Ni3In [No. 194]
functional: MACE-MPA-0 (machine-learned potential)
arithmetic mean of the Voigt and Reuss shear moduli: 56.56 GPa
modulus of elasticity (Hill average): 150.8 GPa
elastic stiffness coefficient c11: 215.9 GPa
elastic stiffness coefficient c12: 122.0 GPa
elastic stiffness coefficient c13: 103.3 GPa
elastic stiffness coefficient c33: 271.4 GPa

LuCuO2 [No. 166]
functional: SevenNet-l3i5 (machine-learned potential)
arithmetic mean of the Voigt and Reuss shear moduli: 32.92 GPa
modulus of elasticity (Hill average): 90.26 GPa
elastic stiffness coefficient c11: 165.0 GPa
elastic stiffness coefficient c12: 60.11 GPa
elastic stiffness coefficient c13: 86.14 GPa
elastic stiffness coefficient c33: 315.2 GPa